DFT results

Crystal & Case & Theory & Ground-state q_Bader(Al) [e] & Defect-induced change in the Bader charge on aluminum [e] \\
\hline
α-aluminum oxide & N-for-O substitution (N_O), charge -1, atom: Al with 1 N at 1.82 Å and 5 O at 1.88 to 2.03 Å, 1.8 Å from the defect & r²SCAN & 2.49 & -0.02 \\